Simulation summary

According to r²SCAN+U, Co3F8Ni [P1, #1] has a bulk modulus of 84 GPa. At the r²SCAN level, GaIrMnRu [F-43m, #216] (remark: metallic, and in good metals electrons carry most of the heat) shows a bulk over shear modulus of 1.89, a longitudinal sound speed of 5.56 km/s, a transverse sound speed of 3.10 km/s, a mean sound speed of 3.45 km/s, a Debye temperature of 431 K and a minimum lattice thermal conductivity of 1.2 W/(m K). According to r²SCAN+rVV10, C10H11AuIN3 [P-1, #2] has an energy above hull of 226 meV/atom, a cohesive energy of 4.72 eV/atom, a density of 2.90 g/cm³ and a formation energy with spin-orbit coupling of -0.011 eV/atom. At the r²SCAN shifted to the HSE06 gap level, Sr2YAg5S6 [C2/m] shows a calculated onset above band gap of 0.08 eV, an onset of direct absorption at 10 per μm of 3.19 eV, a direct absorption at 589 nm of 0.00 per μm and an efficiency of an ideal solar cell 0.5 μm thick by direct absorption of 13.5 %. At the r²SCAN level, AlLaPt2Ti [I-4m2, #119] shows an electrons per atom (filled shells, Pt 5d) of 8.9, a band centre from the Fermi level (filled shells, Pt 5d) of -4.01 eV, an electrons per atom (filled shells, Al 3p) of 2.3 and a band centre from the Fermi level (filled shells, Al 3p) of -3.18 eV. At the r²SCAN level, Ir2La3Si3 [Cmcm, #63] shows an interband ε2 (0.5 eV) of 63, an interband ε2 (0.75 eV) of 44, an interband ε2 (1 eV) of 33, an interband ε2 (1.25 eV) of 21, an interband ε2 (1.5 eV) of 17 and an interband ε2 (2 eV) of 16. At the r²SCAN level, AsCu2PSr2 [P-6m2, #187] shows an energy of formation of -0.94 eV per atom. According to r²SCAN, Ni3Zn22 [C2/m, #12] has an energy of formation of -0.13 eV per atom.